crystal & symmetry & theory & remark & result \\
\hline
alpha-AgNpO$_5$Se & - & r²SCAN & - & ΔE$_f$ -1.81 eV atom⁻¹ \\
Nd3Se4 & I-43d & r²SCAN+rVV10 & - & unscreened Drude ħω_p 2.47 eV; lowest plasmon energy 16.15 eV; total solar absorptance of an opaque surface 70 %; daylight transmission at 10 nm thickness 75 %; ⟨ε$_2$^inter⟩ (800–2500 nm) 5.7 \\
Ba2ThI8 & C2/m & r²SCAN+rVV10 & - & abs(C$_Q$) for Th 1215 MHz; highest ν$_{NQR}$(Th) 364 MHz \\
Np2N3 & Ia-3 & r²SCAN & - & mean Bader effective charge Q$_B$ of Np 2.21 e; mean Bader effective charge Q$_B$ of N -1.48 e \\
LaEuTe4 & P4mm & r²SCAN+rVV10 & - & modulus of the Eu atomic spin moment with SO coupling 6.68 μ_B; net μ$_{spin}$ (SOC) 6.57 μB per formula unit \\
Fe$_2$SrCl$_8$ & C2/c & r²SCAN+U+rVV10 & - & energy above the convex hull 56 meV atom⁻¹; density 2.62 g/cc \\
GeAs$_4$Se$_7$ & P$\bar{3}$m1 & r²SCAN+rVV10 & - & average Bader volume of Ge 16.9 Å^3; average Bader volume of As 17.7 Å^3; average Bader volume of Se 26.7 Å^3 \\
TaCdLaBaO$_6$ & Cm & r²SCAN & - & abs(C$_Q$) for Ta 296 MHz; highest ν$_{NQR}$(Ta) 62.6 MHz \\
Ti2IrPd5 & Pbam & r²SCAN & - & Ti–Ir nearest-neighbor distance 2.66 Å; Ti–Pd nearest-neighbor distance 2.69 Å; minimum Pd–Pd interatomic distance 2.73 Å \\
Al$_5$Ir$_4$Mn & P4/mmm & r²SCAN & - & V$_{zz}$ at the Mn nucleus 2.61 ×10²¹ V/m²; Mn-site field-gradient asymmetry parameter 0.00; abs(C$_Q$) for Mn 20.8 MHz; highest ν$_{NQR}$(Mn) 6.25 MHz \\
AlZn$_3$Au$_4$Ba$_2$ & P$\bar{4}$m2 & r²SCAN & - & ΔE$_f$ -0.56 eV atom⁻¹ \\
Au$_4$Zr$_3$Ge$_2$ & P$\bar{6}$2m & HSE & - & calculated energy gap 0.00 eV \\
TaVW2 & F-43m & r²SCAN & - & Drude plasma frequency 7.44 eV; root mean square (RMS) electron velocity on the Fermi surface 6.18 ×10⁵ m/s; ρ·λ 6.18 ×10⁻¹⁶ Ω m² \\
Cu$_5$Sc$_6$Ge & Immm & r²SCAN & - & Sc 3d electron count per atom (filled states) 1.9; scandium 3d band centre (filled states only, Fermi level at zero) -2.00 eV; Cu 3d electron count per atom (filled states) 9.7; copper 3d band centre (filled states only, Fermi level at zero) -3.35 eV; Ge 4s electron count per atom (filled states) 1.5; germanium 4s band centre (filled states only, Fermi level at zero) -8.99 eV \\
RbCaSb & P4/nmm & r²SCAN+rVV10 & - & ΔE$_f$ -0.99 eV atom⁻¹ \\
NaMg$_2$Se$_2$O$_7$H & Pnma & r²SCAN & - & H–O nearest-neighbor distance 0.96 Å; Se–O nearest-neighbor distance 1.69 Å; Mg–O nearest-neighbor distance 2.03 Å; Na–O nearest-neighbor distance 2.29 Å \\
Ni$_4$LaSi$_2$ & I4/mcm & r²SCAN & metallic, and in good metals electrons carry most of the heat & bulk-to-shear modulus ratio 3.75; longitudinal speed of sound 5.44 km s⁻¹; speed of sound (transverse waves) 2.41 km s⁻¹; mean acoustic wave velocity 2.72 km s⁻¹; Debye characteristic temperature 337 K; κ$_{min}$ 0.99 W/(m K) \\
GaIrBa$_4$ & C2/c & r²SCAN & - & mean Bader effective charge Q$_B$ of Ba 0.96 e; mean Bader effective charge Q$_B$ of Ir -1.80 e; mean Bader effective charge Q$_B$ of Ga -2.03 e \\
K2PaTe3 & C2/m & r²SCAN+rVV10 & - & ΔE$_f$ -1.27 eV atom⁻¹ \\
CaCu6O8 & Fm-3m & r²SCAN & - & log-log slope of magnetic moment versus volume 0.52; B 140 GPa \\
AgZn6Ga & Amm2 & r²SCAN & - & ε$_2$^inter(3 eV) 11; ε$_2$^inter(5 eV) 2.1 \\
VTi & P2$_1$/m & r²SCAN & - & magnetization M 0.00 μ_B/atom \\
Al$_3$Mg$_6$Ba$_2$ & P$\bar{6}$2m & r²SCAN & - & spectral width of the indefinite-permittivity range 0.00 eV; ⟨ε$_2$^inter⟩ (800–2500 nm) 35 \\
C12H14ClN5O2S & P-1 & r²SCAN+rVV10 & - & mean Bader effective charge Q$_B$ of C 0.35 e; mean Bader effective charge Q$_B$ of H 0.22 e; mean Bader effective charge Q$_B$ of O -1.19 e; mean Bader effective charge Q$_B$ of N -0.92 e; mean Bader effective charge Q$_B$ of S -0.03 e; mean Bader effective charge Q$_B$ of Cl -0.28 e \\
BaIr2Sn2 & P4/nmm & r²SCAN & - & L* 77; colour parameter a* -4; color parameter b* 4; metric chroma C*$_{ab}$ 6 \\
U$_3$BiTl$_2$O$_{12}$ & R$\bar{3}$m & HSE & - & calculated energy gap 0.73 eV \\
Mg2FeO3 & Cm & r²SCAN+U shifted to the HSE06 gap & - & direct absorption onset at α = 1 μm⁻¹ 3.78 eV; calculated onset–gap separation (E$_{onset}$ − E$_{gap}$) 0.41 eV; direct absorption onset at α = 10 μm⁻¹ 3.83 eV; α at 589 nm (direct transitions only) 0.00 per μm; maximum theoretical PV efficiency for a 0.5-micrometer-thick absorber (direct absorption only) 0.4 % \\
Sn$_6$V$_6$Zr & P6/mmm & r²SCAN & - & ε$_2$^inter(0.5 eV) 59; ε$_2$^inter(0.75 eV) 43; ε$_2$^inter(1 eV) 33; ε$_2$^inter(1.25 eV) 27; ε$_2$^inter(1.5 eV) 25; ε$_2$^inter(2 eV) 20 \\
Ga$_{12}$RhMg$_6$ & R$\bar{3}$ & r²SCAN & - & minimum Ga–Ga interatomic distance 2.51 Å; Rh–Ga nearest-neighbor distance 2.60 Å; Mg–Ga nearest-neighbor distance 2.76 Å \\
MgCa$_2$Si$_2$O$_7$ & P2$_1$/c & r²SCAN & - & c-axis hole effective mass 3.1 m_e; hole effective mass along the b axis 8.1 m_e; m$_h$* (⊥ bc plane) 37 m_e \\
PdCrIrO6 & P-31c & r²SCAN & - & average Bader volume of Pd 11.8 Å^3; average Bader volume of Cr 6.8 Å^3; average Bader volume of Ir 11.0 Å^3; average Bader volume of O 10.4 Å^3 \\
Ag$_2$CuSc & I$\bar{4}$m2 & r²SCAN & - & abs(C$_Q$) for Cu 8.34 MHz; highest ν$_{NQR}$(Cu) 4.17 MHz \\